Simulation summary

[SevenNet-0+D3(BJ) (machine-learned potential)] SrZnNF in P4/nmm (remark: without LO-TO splitting): top optical phonon = 535 cm⁻¹
[PBE] Sr₂CoMnO₅ (strontium cobalt manganese oxide) in P4/mmm, uniaxial strain ε = -1.2% along [001]: lattice constant a = 5.497 Å, lattice constant c = 3.736 Å, density = 5.428 g/cm³, mean distance to the nearest neighbour = 2.061 Å, shortest distance from O to its first shell of neighbours = 1.868 Å, longest distance from O to its first shell of neighbours = 2.003 Å
[PET-OMat-S (machine-learned potential)] Fe2PdPtNi4 in Pmm2 (remark: without LO-TO splitting): top optical phonon = 255 cm⁻¹
[LAK] Nb2CN in R-3m: density of states within about 0.4 eV of the Fermi level = 0.290 states/eV per atom
[PBE] rhombohedral double perovskite Ba₂BiTaO₆, (0001) in-plane biaxial strain of -3%: volume = 15.8 Å³ per atom
[LDA] ordered Si₀.₅Ge₀.₂Sn₀.₃ in Cm (remark: doubtful: the k-mesh, or the interpolation on it, may be too coarse): density of states within about 0.2 eV of the Fermi level = 0.056 states/eV per atom
[HSE06] SrCdRuO4 in I4mm: calculated band gap = 0.00 eV
[PBEsol] MgB₂H₈ in P4₂nm, (100) in-plane biaxial strain of +0.5%: calculated smallest direct gap = 5.144 eV
[rev-vdW-DF2] PbWS₂Se₂ in P2/m: density = 7.372 g/cm³, mean distance to the nearest neighbour = 2.525 Å, lattice constant a = 5.657 Å, lattice constant b = 3.393 Å, lattice constant c = 7.259 Å, β of the conventional cell = 97.60 °
[PBE+D3(BJ)] ordered SnS₁.₇₅Se₀.₂₅ in Cm, +3% (100) biaxial strain, out-of-plane dimension fixed: mean distance to the nearest neighbour = 2.622 Å, shortest distance from Se to its first shell of neighbours = 2.726 Å, longest distance from Se to its first shell of neighbours = 2.736 Å
[SevenNet-l3i5 (machine-learned potential)] LaHo₃N₄ (lanthanum holmium nitride) in Pm-3m (remark: without LO-TO splitting): top optical phonon = 420 cm⁻¹
[PET-MAD-S 1.6 (machine-learned potential)] HgGeN2 in P3m1: energy of formation = 0.59 eV per atom